Calculated properties

Crystal	Symmetry	Method	Remark	Magnetization M [Bohr magnetons per atom]
monoclinic W$_2$YLiO$_8$	P2/c, No. 13	r2SCAN meta-GGA	-	0.00
KMgTlAs2	I-4m2	HSEsol	-	0.00
rhombohedral NiVNb	R-3m, No. 166	r2SCAN meta-GGA	the magnetic order is undecided	0.18
orthorhombic BeSm$_2$SrO$_5$	Ama2, No. 40	r2SCAN meta-GGA	4f moments left out	0.00